Simulation summary

Formula  Space group  Method  Remark  Energy of mixing from KRhSe2 and KRhS2 in the P-3m1 structure [meV/atom]
K2Rh2Se3S  Cm, No. 8  rVV10  doubtful: it includes the strain energy of another functional's geometry  8.238